1. CdInAlTe4 [I-4]: PBEsol, with HSE06's band energies n-type weighted mobility μ$_{n}$(m$_{d}$*/m$_{0}$)^(3/2) 62 cm²/Vs, c-axis electron mobility (tetragonal, trigonal or hexagonal) 87 cm²/Vs
2. cadmium phosphorus triselenide [R$\bar{3}$]: PBEsol, with HSE06's band energies n-type weighted mobility μ$_{n}$(m$_{d}$*/m$_{0}$)^(3/2) 33 cm²/Vs, c-axis electron mobility (tetragonal, trigonal or hexagonal) 120 cm²/Vs
3. CuCdZnAlTe$_{4}$ [I$\bar{4}$]: PBEsol, with HSE06's band energies n-type weighted mobility μ$_{n}$(m$_{d}$*/m$_{0}$)^(3/2) 63 cm²/Vs, c-axis electron mobility (tetragonal, trigonal or hexagonal) 1300 cm²/Vs
4. hexagonal InGaO$_{3}$ [P6$_{3}$/mmc]: PBEsol, with HSE06's band energies n-type weighted mobility μ$_{n}$(m$_{d}$*/m$_{0}$)^(3/2) 42 cm²/Vs, electron mobility along the c axis 310 cm²/Vs
5. corundum-type indium sulfide: PBEsol, with HSE06's band energies n-type weighted mobility μ$_{n}$(m$_{d}$*/m$_{0}$)^(3/2) 34 cm²/Vs, electron mobility along the c axis 890 cm²/Vs